[r2SCAN+U] FeAl2O4 (#74): iron electric field gradient (V_zz) = 17.1 ×10²¹ V/m², quadrupole asymmetry parameter for iron = 0.59
[r²SCAN] Y2ZnPdO6 (#14): yttrium electric field gradient (V_zz) = -8.29 ×10²¹ V/m², quadrupole asymmetry parameter for yttrium = 0.49, zinc electric field gradient (V_zz) = -1.60 ×10²¹ V/m², quadrupole asymmetry parameter for zinc = 0.87, magnitude of the Zn quadrupole coupling constant = 4.72 MHz, highest-frequency Zn NQR line = 1.27 MHz
[r2SCAN+rVV10] C13H17BrO5S (#4): sulfur electric field gradient (V_zz) = 7.80 ×10²¹ V/m², quadrupole asymmetry parameter for sulfur = 0.15, magnitude of the S quadrupole coupling constant = 13.1 MHz, highest-frequency S NQR line = 6.57 MHz, bromine electric field gradient (V_zz) = 64.3 ×10²¹ V/m², quadrupole asymmetry parameter for bromine = 0.03
[r²SCAN] RbSm(CO3)2 (#15): rubidium electric field gradient (V_zz) = 2.16 ×10²¹ V/m², quadrupole asymmetry parameter for rubidium = 0.58, magnitude of the Rb quadrupole coupling constant = 6.98 MHz, highest-frequency Rb NQR line = 3.68 MHz, carbon electric field gradient (V_zz) = 2.89 ×10²¹ V/m², quadrupole asymmetry parameter for carbon = 0.23
[r²SCAN] YRu2Ge2B (#123): yttrium electric field gradient (V_zz) = -3.46 ×10²¹ V/m², quadrupole asymmetry parameter for yttrium = 0.00, ruthenium electric field gradient (V_zz) = 4.03 ×10²¹ V/m², quadrupole asymmetry parameter for ruthenium = 0.70, magnitude of the Ru quadrupole coupling constant = 44.9 MHz, highest-frequency Ru NQR line = 12.5 MHz
[r2SCAN+rVV10] SrSnBr4 (C2/m): strontium electric field gradient (V_zz) = 2.59 ×10²¹ V/m², quadrupole asymmetry parameter for strontium = 0.12, magnitude of the Sr quadrupole coupling constant = 19.1 MHz, highest-frequency Sr NQR line = 3.18 MHz, tin electric field gradient (V_zz) = 2.64 ×10²¹ V/m², quadrupole asymmetry parameter for tin = 0.30
[r²SCAN] Sc2Rh2Ga (#71): scandium electric field gradient (V_zz) = -2.84 ×10²¹ V/m², quadrupole asymmetry parameter for scandium = 0.15, magnitude of the Sc quadrupole coupling constant = 15.1 MHz, highest-frequency Sc NQR line = 3.23 MHz, rhodium electric field gradient (V_zz) = -15.1 ×10²¹ V/m², quadrupole asymmetry parameter for rhodium = 0.94
[r²SCAN] Ca2Ag17 (R-3m): calcium electric field gradient (V_zz) = 0.82 ×10²¹ V/m², quadrupole asymmetry parameter for calcium = 0.00, magnitude of the Ca quadrupole coupling constant = 0.806 MHz, highest-frequency Ca NQR line = 0.173 MHz
[r²SCAN] GdAg2Si2 (#139): silicon electric field gradient (V_zz) = 0.73 ×10²¹ V/m², quadrupole asymmetry parameter for silicon = 0.10
[r2SCAN+rVV10] K2Pb2TeSe2 (#12): potassium electric field gradient (V_zz) = 2.01 ×10²¹ V/m², quadrupole asymmetry parameter for potassium = 0.55, magnitude of the K quadrupole coupling constant = 2.93 MHz, highest-frequency K NQR line = 1.54 MHz, lead electric field gradient (V_zz) = 23.8 ×10²¹ V/m², quadrupole asymmetry parameter for lead = 0.48
[r²SCAN] Li2Bi(CO3)(PO4) (#4): bismuth electric field gradient (V_zz) = 23.3 ×10²¹ V/m², quadrupole asymmetry parameter for bismuth = 0.24, magnitude of the Bi quadrupole coupling constant = 238 MHz, highest-frequency Bi NQR line = 39.4 MHz, carbon electric field gradient (V_zz) = 4.10 ×10²¹ V/m², quadrupole asymmetry parameter for carbon = 0.26
[r²SCAN] LaAuAs (P63/mmc): arsenic electric field gradient (V_zz) = -9.77 ×10²¹ V/m², quadrupole asymmetry parameter for arsenic = 0.00, magnitude of the As quadrupole coupling constant = 73.4 MHz, highest-frequency As NQR line = 36.7 MHz